Calculated properties

Crystal  Space group  System  Theory  Calculated E_g [eV]
NbMoN₂  P6₃/mmc, hexagonal  biaxially strained by +3% in the (0001) plane  RPBE  0.00